{"formula": "AgCd2AlTe4", "sg": "I-42m", "xc": "PET-MAD-S 1.6+D3(BJ) (machine-learned potential)", "remark": "without LO-TO splitting", "highest Γ-point phonon frequency [cm^-1]": 299}
{"formula": "La3Rh2In3", "sg": "P-62m", "xc": "PET-OMAD-S (machine-learned potential)", "VRH shear modulus G [GPa]": 18.15, "isotropic Young's modulus in the Voigt–Reuss–Hill (VRH) scheme [GPa]": 50.02, "elastic stiffness coefficient c11 [GPa]": 89.41, "elastic stiffness coefficient c12 [GPa]": 63.36, "elastic stiffness coefficient c13 [GPa]": 57.50, "elastic stiffness coefficient c33 [GPa]": 80.55}
{"formula": "Mo₃TeS₈", "sg": "R3̄m, No. 166", "xc": "PBEsol+DMFT", "calculated bandgap energy [eV]": 0.00}
{"formula": "BaKAuF6", "sg": "C2", "xc": "r2SCAN+D3(BJ)", "remark": "doubtful", "average electron effective mass [m0]": 4.03}